Simulation summary

## GaSe, sheet, two layers, parallel, Se over Se
PBE+D3(BJ) results
calculated Eg: 1.66 eV